Computed values

Si2CSn [Fmm2] | SCAN (remark: doubtful: it includes the strain energy of another functional's geometry) | enthalpy of formation: 0.43 eV per atom
ordered Cd0.4Hg0.4Zn0.2Se [R3m, rhombohedral] | PET-MAD-S 1.6 (machine-learned potential) | enthalpy of formation: -0.56 eV per atom
ZrScAg8 [P4/m, tetragonal] | optB88-vdW | enthalpy of formation: -0.15 eV per atom
KTlPb2Cl6 [R3] | mBEEF (remark: doubtful: it includes the strain energy of another functional's geometry) | enthalpy of formation: -1.49 eV per atom